Computed values

reaction Rh(EtCp)(cod)* → Rh(EtCp)* + cod* on Rh(111) precovered with 10.2 H per nm², 1.57 nm² cell, cod: 1,5-cyclooctadiene by harmonic transition-state theory on optB88-vdW//rev-vdW-DF2 (remark: the same calculation in rev-vdW-DF2 missed its lab check on clean surfaces' barriers; DFT didn't follow the whole path; may be too fast, as any rise to the separated fragments isn't counted) -> log10(k_f/s⁻¹) at 200 °C -0.5, log10(k_f/s⁻¹) at 300 °C 1.9, log10(k_f/s⁻¹) at 400 °C 3.6
reaction H2* → 2 H* on Al-terminated D023-ZrAl3(110) by harmonic transition-state theory on optB88-vdW//rev-vdW-DF2 (remark: the same calculation in rev-vdW-DF2 missed its lab check on barriers; DFT didn't follow the whole path) -> log10(k_f/s⁻¹) at 200 °C 4.4, log10(k_f/s⁻¹) at 300 °C 5.3, log10(k_f/s⁻¹) at 400 °C 5.9, log10 of the reverse reaction rate per site in s⁻¹ at unit coverages and 300 °C 4.1, log10 γ at 300 °C, γ = reaction probability per gas-surface collision -6.0
the reaction HCOOH* → COOH* + H* on Mo(110) precovered with 10.7 CO per nm², 1.12 nm² cell by harmonic transition-state theory on RPBE//rev-vdW-DF2 (remark: the barrier may be too high, as the path starts above the reactants' lowest state; the reactant is unbound in this method, so this means little) -> log10(k_f/s⁻¹) at 200 °C 2.4, log10(k_f/s⁻¹) at 300 °C 4.3, log10(k_f/s⁻¹) at 400 °C 5.6
reaction Al(CH3CH(CH2)CH3)(iPr-amd)* → Al(iPr-amd)* + CH3CH(CH2)CH3* on Al-terminated Ni2Al3(10-11), iPr-amd: N,N'-diisopropylacetamidinate by harmonic transition-state theory on RPBE//rev-vdW-DF2 (remark: a much lower path may exist) -> log10(k_f/s⁻¹) at 200 °C 8.6, log10(k_f/s⁻¹) at 300 °C 9.8, log10(k_f/s⁻¹) at 400 °C 10.6, log10 of the reverse reaction rate per site in s⁻¹ at unit coverages and 300 °C 10.4
Rh(CH2CHCH2)(CO)2* → Rh(CH2CHCH2)(CO)* + CO* on the (110) face of RhAl, Al/Rh-terminated, with 5.9 CH3 nm⁻² preadsorbed, simulation cell of 1.01 nm² in the surface plane by harmonic transition-state theory on rev-vdW-DF2 (remark: this method missed its lab check on clean surfaces' barriers; the saddle has no imaginary mode on a rigid slab; may be too fast, as any rise to the separated fragments isn't counted) -> log10(k_f/s⁻¹) at 200 °C 8.9, log10(k_f/s⁻¹) at 300 °C 9.6, log10(k_f/s⁻¹) at 400 °C 10.1, log10(s_r) at 300 °C, with s_r the reactive sticking coefficient without blocking by the layer 0.0
elementary reaction HfCl4(ads) + SiH3(ads) → HfCl3(ads) + SiH3Cl(ads) on the Si-terminated (210) surface of HfSi in the b < c < a setting by harmonic transition-state theory on optB88-vdW//rev-vdW-DF2 (remark: the same calculation in rev-vdW-DF2 missed its lab check on barriers) -> base-10 logarithm of the per-site forward rate constant in s⁻¹ at 200 °C and unit coverages 4.0, base-10 logarithm of the per-site forward rate constant in s⁻¹ at 300 °C and unit coverages 5.5, base-10 logarithm of the per-site forward rate constant in s⁻¹ at 400 °C and unit coverages 6.6, log10 of the reverse reaction rate per site in s⁻¹ at unit coverages and 300 °C 9.6
SiH3Cl* → SiH2Cl* + H* on Cl-precovered, Si-terminated NiSi2(111) (9.5 Cl/nm²), simulation cell of 1.15 nm² in the surface plane by harmonic transition-state theory on rev-vdW-DF2 (remark: this method missed its lab check on clean surfaces' barriers; the surface itself rearranges; the layer rearranges into a higher form than its reference, and a lower one may exist) -> log10(k_f/s⁻¹) at 200 °C -7.5, log10(k_f/s⁻¹) at 300 °C -4.2, log10(k_f/s⁻¹) at 400 °C -1.9, log10 of the reverse reaction rate per site in s⁻¹ at unit coverages and 300 °C 4.1, log10(s_r) at 300 °C, with s_r the reactive sticking coefficient without blocking by the layer -17.0
the reaction SiHCl3* → SiCl3* + H* on Si-terminated NbSi2(10-12) precovered with 3.9 CH3O per nm², 1.53 nm² cell by harmonic transition-state theory on RPBE//rev-vdW-DF2 (remark: it may split as it lands; the saddle is mainly another motion than the bond's breaking; may be too fast, as any rise to the separated fragments isn't counted; the reactant is unbound in this method, so this means little) -> log10(k_f/s⁻¹) at 200 °C 6.5, log10(k_f/s⁻¹) at 300 °C 7.4, log10(k_f/s⁻¹) at 400 °C 8.1
dissociation of adsorbed Ir(CO) into adsorbed Ir and adsorbed CO on Si-terminated IrSi(011) (axes b < a < c) precovered with 15.3 Si atoms/nm², simulation cell of 1.57 nm² in the surface plane by harmonic transition-state theory on optB88-vdW//rev-vdW-DF2 (remark: the same calculation in rev-vdW-DF2 missed its lab check on clean surfaces' barriers; the surface itself rearranges; the layer rearranges into a lower form than its reference; an adsorbed state may be short-lived; the barrier may be far too high, as the path may not begin at the reactant's lowest pose; the layer is metastable; only an estimate, as no saddle converged) -> log10(k_f/s⁻¹) at 200 °C 6.0, log10(k_f/s⁻¹) at 300 °C 7.2, log10(k_f/s⁻¹) at 400 °C 8.0
the reaction SiI3N(C(CH3)(NCH3))(CH3)* → Me-amd* + SiI3* on Ni/Si-terminated NiSi(010) (axes b < a < c), Me-amd: N,N'-dimethylacetamidinate by harmonic transition-state theory on optB88-vdW//rev-vdW-DF2 (remark: the same calculation in rev-vdW-DF2 missed its lab check on barriers; a lower, chelated state may have been missed; the path may rise further; only an estimate, as no saddle converged; further bonds break past the saddle) -> log10(k_f/s⁻¹) at 200 °C 8.3, log10(k_f/s⁻¹) at 300 °C 9.1, log10(k_f/s⁻¹) at 400 °C 9.6
Ni(tmeda)Cl2* + AlI2* → Ni(tmeda)Cl* + AlClI2* on the Al-terminated NiAl(100) surface, tmeda: tetramethylethylenediamine by harmonic transition-state theory on rev-vdW-DF2 (remark: this method missed its lab check on barriers; an adsorbate has partly split; the barrier may be far too high, as the path may not begin at the reactant's lowest pose; only an estimate, as no saddle converged; further bonds break past the saddle) -> base-10 logarithm of the per-site forward rate constant in s⁻¹ at 200 °C and unit coverages 0.9, base-10 logarithm of the per-site forward rate constant in s⁻¹ at 300 °C and unit coverages 3.1, base-10 logarithm of the per-site forward rate constant in s⁻¹ at 400 °C and unit coverages 4.6
the reaction Pt(CH3)2(cod)* → Pt(cyclo[CH2CH2CHCHCH2CHCHCH])(CH3)2* + H* on Pt(111), cod: 1,5-cyclooctadiene by harmonic transition-state theory on rev-vdW-DF2 (remark: this method missed its lab check on barriers; it probably has a faster way to split) -> log10(k_f/s⁻¹) at 200 °C 9.6, log10(k_f/s⁻¹) at 300 °C 10.4, log10(k_f/s⁻¹) at 400 °C 11.0, log10 γ at 300 °C, γ = reaction probability per gas-surface collision 0.0
reaction Ni(CH2CHCH2)(Cp)* → Ni(CH2CCH2)(Cp)* + H* on Ni-terminated δ-Ni2Si(100) (axes b < a < c) precovered with 1.9 CH2CHCH2 per nm², simulation cell of 1.05 nm² in the surface plane by harmonic transition-state theory on rev-vdW-DF2 (remark: this method missed its lab check on clean surfaces' barriers; the layer rearranges into a higher form than its reference, and a lower one may exist; an adsorbate's ring lies on the surface, and has nearly left its metal; close to its periodic image, so may depend on the cell's size; DFT didn't follow the whole path; may be too fast, as any rise to the separated fragments isn't counted) -> log10(k_f/s⁻¹) at 200 °C 1.9, log10(k_f/s⁻¹) at 300 °C 3.9, log10(k_f/s⁻¹) at 400 °C 5.3
the reaction Co(tmeda)(C2H5)Cl* → Co(tmeda)(C2H4)Cl* + H* on Co(0001), tmeda: tetramethylethylenediamine by harmonic transition-state theory on rev-vdW-DF2 (remark: this method missed its lab check on barriers; the barrier may be far too high, as the path may not begin at the reactant's lowest pose; further bonds break past the saddle) -> log10(k_f/s⁻¹) at 200 °C -3.0, log10(k_f/s⁻¹) at 300 °C -0.4, log10(k_f/s⁻¹) at 400 °C 1.4
the reaction AlH3F* → AlH2F* + H* on Al/Ru-terminated RuAl(110) by harmonic transition-state theory on r2SCAN+rVV10//rev-vdW-DF2 (remark: the same calculation in rev-vdW-DF2 missed its lab check on barriers; the barrier may be too low, as DFT didn't follow the whole path; the slab's lower magnetic state isn't used) -> log10(k_f/s⁻¹) at 200 °C 12.8, log10(k_f/s⁻¹) at 300 °C 12.9, log10(k_f/s⁻¹) at 400 °C 13.0, log10 of the reverse reaction rate per site in s⁻¹ at unit coverages and 300 °C 2.0
reaction Al(C2H5)2* + CuCl* → Al(C2H5)2Cl* + Cu* on Al/Cu-terminated η2-CuAl(001) (axes b < c < a) by harmonic transition-state theory on optB88-vdW//rev-vdW-DF2 (remark: the same calculation in rev-vdW-DF2 missed its lab check on barriers; the path's real top is probably higher; only an estimate, as no saddle converged) -> base-10 logarithm of the per-site forward rate constant in s⁻¹ at 200 °C and unit coverages 7.3, base-10 logarithm of the per-site forward rate constant in s⁻¹ at 300 °C and unit coverages 8.3, base-10 logarithm of the per-site forward rate constant in s⁻¹ at 400 °C and unit coverages 8.9, log10 of the reverse reaction rate per site in s⁻¹ at unit coverages and 300 °C 8.3